Computed values

Crystal; Space group; System; Functional; Remark; Result
SrTa4O11; No. 182; Ta-site Cd (Cd_Ta) (site 2 of 2), on 1 of 8 sublattice sites; hybrid DFT (HSE06); -; substitution energy 13.37 eV
InAl2; P-3m1; Ge substituting for Al, 1 in 18; DFT (r2SCAN); doubtful: the k-mesh, or the interpolation on it, may be too coarse; "lattice constant a 3.108 Å; lattice constant c 7.063 Å; mean distance from the doped site to its 12 nearest neighbours 3.084 Å; change in volume per atom 1.378 %"